DFT results

| compound | system | theory | remark | projectile depth in the 1.3 fs snapshot [angstrom] | projectile depth in the 27.2 fs snapshot [angstrom] | projectile depth in the 53.6 fs snapshot [angstrom] | projectile depth in the 80.2 fs snapshot [angstrom] | projectile depth in the 107.6 fs snapshot [angstrom] | projectile depth in the 137.2 fs snapshot [angstrom] |
|---|---|---|---|---|---|---|---|---|---|
| bare Pt(111) | one impact of a neutral 4 eV Xe atom, incident at 45° from the normal, on a line that passes 0.88 Å from Pt at the top and 1.29 Å from Pt at the top, slab at 0 K, depths below the host's highest atom, negative above it | r²SCAN molecular dynamics | one trajectory, not a mean | -4.24 | -3.79 | -3.33 | -2.86 | -2.42 | -2.06 |